{"formula": "cubic Laves phase HfZn2", "case": "Zr replacing Hf (ZrHf), 1 out of 8", "xc": "GGA-PBEsol", "energy of substitution [eV]": -0.22}
{"formula": "CdCl2", "case": "Br substituting for Cl in a sheet, 1 in 24", "xc": "rev-vdW-DF2", "remark": "doubtful: it includes the strain energy of another functional's geometry", "energy of substitution [eV]": 0.22}
{"formula": "carbon (C)", "case": "B substitutional (BC) in a sheet, 1 out of 54", "xc": "PET-OMAD-S+D3(BJ) (machine-learned potential)", "energy of substitution [eV]": 0.87}
{"formula": "HfZr", "sg": "P-6m2", "case": "Mo replacing Zr (MoZr), 1 out of 18", "xc": "PET-OMat-S (machine-learned potential)", "energy of substitution [eV]": 1.10}
{"formula": "Ga2BP3", "sg": "Cc", "case": "Se replacing P (SeP) (site 2 of 3), 1 out of 18", "xc": "LDA", "remark": "doubtful", "energy of substitution [eV]": 0.89}
{"formula": "BaSrNBr", "sg": "R3m", "case": "O substituting for N, 1 in 7", "xc": "MACE-MPA-0 (machine-learned potential)", "energy of substitution [eV]": -3.55}
{"formula": "V2SiN2S2", "sg": "P-6m2", "case": "Se replacing N (Se_N) (3-fold site), (0001) biaxial strain ε∥ = -2.4% (ordered-cell indexing), 1 of 8 sublattice sites", "xc": "PET-OMat-S+D3(BJ) (machine-learned potential)", "energy of substitution [eV]": 7.40}
{"formula": "Sn2SiGe3", "sg": "P3m1", "case": "Al replacing Sn (AlSn) (next to 3 Ge and 1 Si), 1 out of 8", "xc": "PET-OMat-S (machine-learned potential)", "energy of substitution [eV]": -0.08}
{"formula": "manganese(II) selenide (MnSe)", "sg": "R-3m", "case": "I replacing Se (ISe), 1 out of 14", "xc": "GGA-PBE", "remark": "doubtful: it includes the strain energy of another functional's geometry", "energy of substitution [eV]": 1.39}
{"formula": "YScSi2O7", "sg": "C2", "case": "Al replacing Si (AlSi), 1 out of 6", "xc": "PET-OMat-S (machine-learned potential)", "energy of substitution [eV]": 1.72}
{"formula": "CSi7", "sg": "R3m", "case": "H substituting for C, 1 in 4", "xc": "PET-MAD-S 1.6 (machine-learned potential)", "energy of substitution [eV]": -0.56}
{"formula": "Sn2S3Se", "sg": "P2/m", "case": "Bi substituting for Se, 1 in 4", "xc": "PBE+D3", "remark": "doubtful: it includes the strain energy of another functional's geometry", "energy of substitution [eV]": 1.38}